First-principles data

(10-11)[1-210] symmetric tilt grain boundary in AlB2-type TiB2
functional: r²SCAN
closest B-B approach: 1.73 angstrom
nearest-neighbor B-Ti distance (shortest): 2.30 angstrom
closest Ti-Ti approach: 2.71 angstrom